HSE gives CsHgScF6 (P312, #149) a mean electron effective mass of 0.89 m_e.